Compound, Symmetry, System, Method, Remark, Result, measured
Sr4GeSiB4O14, P1, -, DFT-r2SCAN, -, E_form -2.89 eV/atom, -
Li3InP2, P42/nmc, -, DFT-HSE06, -, mean atomic volume 17.9 Å^3/atom, -
AgRh2Ir3Sb4Te8, P-3, -, r2SCAN+rVV10, -, E_form -0.39 eV/atom, -
Hf2Sb3(110) surface, P4/nmm, -, r2SCAN+rVV10, -, surface formation energy 0.79 J/m2, -
magnesium metagermanate ilmenite, -, -, G0W0 from r2SCAN, -, "N_v*K* (holes, G_0W_0) 7.3; G0W0 hole effective mass along the lightest direction 1.66 m₀; hole mass m_h at the G_0W_0 level (max. over directions) 4.82 m₀; assured hole Fermi-surface complexity factor N_v*K* at the G₀W₀ level 6.1; assured G0W0 hole DOS effective mass 6.56 m₀", -
MgHBr, R-3m, -, r2SCAN+rVV10, -, mean atomic volume 17.9 Å^3/atom, -
calcite-type scandium orthoborate, -, -, DFT-r2SCAN, -, "r2SCAN full-QHA average linear CTE at 300 K 5.1 ×10⁻⁶ K⁻¹; proportion of the positive part of the thermal expansion coefficient α at 300 K cancelled by phonons with Grüneisen parameter γ < 0, from the r2SCAN functional 4 %", "linear thermal expansion coefficient 1.24 10⁻⁶/K (calcite type, in the basal plane, 298 K)"
BeRuNOF5, P-1, -, optB86b-vdW, -, density 3.27 g/cm^3; E_hull (compound itself excluded from the hull) 40 meV/atom, -
chalcopyrite BeGeN2, -, -, DFT-r2SCAN, -, density 4.95 g/cm^3; E_hull (compound itself excluded from the hull) -158 meV/atom; E_coh per atom 5.07 eV/atom, -
Zr4AsN4Br2, R-3m, -, r2SCAN+rVV10, -, mean atomic volume 17.2 Å^3/atom, -
YbFe2F6, P42/mnm, -, r2SCAN+U, -, mean atomic volume 13.7 Å^3/atom, -
InSn2As2, R-3m, -, G0W0 from r2SCAN, -, G0W0 electron lifetime at 2 eV 11.6 fs; λ_IMFP of electrons at an energy of 2 eV (G0W0) 13.2 nm; λ_IMFP of electrons at an energy of 5 eV (G0W0) 2.7 nm; G0W0 quasiparticle lifetime of holes 2 eV below the Fermi level 10.6 fs; hole IMFP at 2 eV (G0W0) 8.0 nm, -
CuZnS2, R3m, -, DFT-r2SCAN, -, polarization contrast in reflectance at 633 nm 10 points; average interband ε_2 from 800 to 2500 nm 3.3; mean absorption cross section per unit volume of a small sphere in water at wavelengths from 700 to 1350 nm 11.5 μm² per μm³; mean absorption cross section per unit volume of a small sphere in water at wavelengths from 400 to 700 nm 3.4 μm² per μm³, -
BaMgCdSb2, Pnma, "temperature: 600, bands: hse06, carriers: electrons, doping: 19", phonons at Γ and the response to a field (r2SCAN), -, static dielectric constant used in AMSET 22.1; effective polar-mode energy E_po 15 meV, -
InAlO3(11-20) surface, R3c, -, DFT-r2SCAN, -, E_vac − E_VBM 6.83 eV, -
SrLaNb2O3N3, P1, (1-10) surface, DFT-r2SCAN, may be polar, surface formation energy 1.43 J/m2, -
Ga4AlAs5, I-4, -, "r2SCAN with the gap of HSE06, with independent particles", -, largest principal refractive index at 1310 nm 3.24, -
As2TeS2, P21, -, DFT-HSE06, -, calculated band gap E_g 2.01 eV, -
B2 RuAl, Pm-3m, (210) surface, DFT-r2SCAN, -, surface formation energy 2.69 J/m2, -
Ag2Hg3Ge3S6, I-4m2, -, r2SCAN+rVV10, -, density 6.63 g/cm^3; E_hull (compound itself excluded from the hull) 87 meV/atom; E_coh per atom 2.97 eV/atom; density of states at the Fermi level 0.15 per eV per atom, -
MgIn8Pb2, I4/mmm, -, DFT-PBEsol, -, incompressibility 45 GPa, -
NiZnAl4, P4/mcc, spin-orbit: if heavy, DFT-r2SCAN, -, "electrical resistivity of a square nanowire 8 nm wide at 300 K (r2SCAN, with any SOC correction) 21.7 μΩ·cm", -
LaZn13, Fm-3c, -, DFT-r2SCAN, -, elastic shear modulus 50 GPa; tensile modulus 128 GPa, -
ScSbO4, P2/c, "wavelength: 193, thickness: 2000, diameter: 80, bias: 5, gap: HSE06, bands: semilocal", "a photodiode's simulation (drift-diffusion, with HSE06's gap and AMSET on r2SCAN's bands)", -, photodetector bandwidth 5.49 GHz; photodiode quantum efficiency (QE) at 193 nm 100 %; bandwidth-efficiency product (BEP) 5.49 GHz; photocurrent density at saturation 600.6 A/cm², -